First-principles data

Formula	Space group	Case	Functional	Result
Ba2AlSnS5	Cmc2_1	119Sn Mössbauer spectroscopy	r2SCAN+rVV10	chemical isomer shift of tin relative to SnO2 or CaSnO3 2.63 mm/s; nuclear quadrupole splitting of Sn 0.62 mm/s; electric field gradient Vzz at Sn -7.31 ×10²¹ V/m²; EFG asymmetry (Sn) 0.35
La5Al2Sn2	Cmce	119Sn Mössbauer spectroscopy	r2SCAN	chemical isomer shift of tin relative to SnO2 or CaSnO3 1.97 mm/s; nuclear quadrupole splitting of Sn -0.85 mm/s; electric field gradient Vzz at Sn 10.2 ×10²¹ V/m²; EFG asymmetry (Sn) 0.18
Ca2ZnSn	Amm2	119Sn Mössbauer spectroscopy	r2SCAN	chemical isomer shift of tin relative to SnO2 or CaSnO3 1.86 mm/s; nuclear quadrupole splitting of Sn -0.71 mm/s; electric field gradient Vzz at Sn 7.97 ×10²¹ V/m²; EFG asymmetry (Sn) 0.68
V7Sn	I4/mmm	119Sn Mössbauer spectroscopy	r2SCAN	chemical isomer shift of tin relative to SnO2 or CaSnO3 1.40 mm/s; nuclear quadrupole splitting of Sn -0.27 mm/s; electric field gradient Vzz at Sn 3.28 ×10²¹ V/m²; EFG asymmetry (Sn) 0.14
Pd3Pt4Sn	Pmma	119Sn Mössbauer spectroscopy	r2SCAN	chemical isomer shift of tin relative to SnO2 or CaSnO3 1.19 mm/s; nuclear quadrupole splitting of Sn -0.26 mm/s; electric field gradient Vzz at Sn 2.87 ×10²¹ V/m²; EFG asymmetry (Sn) 0.68
YNiRhSn	F-43m	119Sn Mössbauer spectroscopy	r2SCAN	chemical isomer shift of tin relative to SnO2 or CaSnO3 1.43 mm/s; nuclear quadrupole splitting of Sn 0.00 mm/s; electric field gradient Vzz at Sn 0.02 ×10²¹ V/m²; EFG asymmetry (Sn) 0.00
Au8Ga2Sn	C2/m	119Sn Mössbauer spectroscopy	r2SCAN	chemical isomer shift of tin relative to SnO2 or CaSnO3 2.11 mm/s; nuclear quadrupole splitting of Sn 0.76 mm/s; electric field gradient Vzz at Sn -9.03 ×10²¹ V/m²; EFG asymmetry (Sn) 0.27
CaIrInSn	C2/m	119Sn Mössbauer spectroscopy	r2SCAN	chemical isomer shift of tin relative to SnO2 or CaSnO3 1.75 mm/s; nuclear quadrupole splitting of Sn -1.22 mm/s; electric field gradient Vzz at Sn 14.6 ×10²¹ V/m²; EFG asymmetry (Sn) 0.24
ZrSnF6	Cmme	119Sn Mössbauer spectroscopy	r2SCAN+rVV10	chemical isomer shift of tin relative to SnO2 or CaSnO3 4.28 mm/s; nuclear quadrupole splitting of Sn 0.60 mm/s; electric field gradient Vzz at Sn -6.97 ×10²¹ V/m²; EFG asymmetry (Sn) 0.44
AgGaSnS4	I-4	119Sn Mössbauer spectroscopy	r2SCAN+rVV10	chemical isomer shift of tin relative to SnO2 or CaSnO3 1.39 mm/s; nuclear quadrupole splitting of Sn 0.15 mm/s; electric field gradient Vzz at Sn -1.84 ×10²¹ V/m²; EFG asymmetry (Sn) 0.00
AgCrSnS3	Cmcm	119Sn Mössbauer spectroscopy	r2SCAN	chemical isomer shift of tin relative to SnO2 or CaSnO3 2.51 mm/s; nuclear quadrupole splitting of Sn 1.42 mm/s; electric field gradient Vzz at Sn -17.1 ×10²¹ V/m²; EFG asymmetry (Sn) 0.00
La2SnBi	Cmcm	119Sn Mössbauer spectroscopy	r2SCAN+rVV10	chemical isomer shift of tin relative to SnO2 or CaSnO3 2.00 mm/s; nuclear quadrupole splitting of Sn 1.51 mm/s; electric field gradient Vzz at Sn -18.2 ×10²¹ V/m²; EFG asymmetry (Sn) 0.08
Sr4Sn2Bi5	P2/m	119Sn Mössbauer spectroscopy	r2SCAN+rVV10	chemical isomer shift of tin relative to SnO2 or CaSnO3 2.18 mm/s; nuclear quadrupole splitting of Sn 1.25 mm/s; electric field gradient Vzz at Sn -14.4 ×10²¹ V/m²; EFG asymmetry (Sn) 0.54
BaNiSn2	R-3m	119Sn Mössbauer spectroscopy	r2SCAN	chemical isomer shift of tin relative to SnO2 or CaSnO3 1.97 mm/s; nuclear quadrupole splitting of Sn -0.01 mm/s
LaAg2SnGe	I4mm	119Sn Mössbauer spectroscopy	r2SCAN	chemical isomer shift of tin relative to SnO2 or CaSnO3 1.78 mm/s; nuclear quadrupole splitting of Sn -0.69 mm/s; electric field gradient Vzz at Sn 8.30 ×10²¹ V/m²; EFG asymmetry (Sn) 0.00
SrZnSn(PO4)2	P-1	119Sn Mössbauer spectrum	r2SCAN	chemical isomer shift of tin relative to SnO2 or CaSnO3 3.08 mm/s; nuclear quadrupole splitting of Sn 2.08 mm/s; electric field gradient Vzz at Sn -24.9 ×10²¹ V/m²; EFG asymmetry (Sn) 0.15